DFT results

Q: What does r²SCAN give for orthorhombic ordered In0.25Ga0.75 [Cmcm, No. 63]?
A: The interband ε2 (0.5 eV) is 190, the interband ε2 (0.75 eV) is 156, the interband ε2 (1 eV) is 116, the interband ε2 (1.25 eV) is 87, the interband ε2 (1.5 eV) is 65 and the interband ε2 (2 eV) is 29.

Task: estimate the r2SCAN+U+rVV10 result for Ti3Br7Cl [Cm].
Answer: hole mass (along a) 0.82 m_e, hole mass (along b) 2.9 m_e and hole mass (along c) 14 m_e

Q: What does r²SCAN give for monoclinic RhMg11Y [C2/m, No. 12]?
A: The resistivity times mean free path along worst axis is 16.3 ×10⁻¹⁶ Ω m².

Task: estimate the r2SCAN+U result for NiTiAsO6 [P-31c].
Answer: energy of formation -1.79 eV/atom

Q: What does r²SCAN give for orthorhombic PaCaNaO4 [Imma, No. 74]?
A: The energy of formation is -3.26 eV/atom.

Task: estimate the r²SCAN result for tetragonal Pt5HfP [P4/mmm, No. 123].
Answer: energy of formation -0.86 eV/atom

Q: What does r²SCAN give for Fe3Ir [Fm-3m]?
A: The mean Bader basin volume (Fe) is 10.6 Å³ and the mean Bader basin volume (Ir) is 19.0 Å³.

Q: What does r²SCAN give for tetragonal Pt7Zr [I4/mmm, No. 139]?
A: The elastic constant (C11) is 307 GPa, the elastic constant (C12) is 232 GPa, the elastic constant (C13) is 207 GPa, the elastic constant (C33) is 325 GPa, the elastic constant (C44) is 95.4 GPa and the elastic constant (C66) is 113 GPa.